Simulation summary

According to DFT (LDA), monoclinic Sn4S2SeTe (Pm, no. 6) has a calculated E_g of 0.5 eV.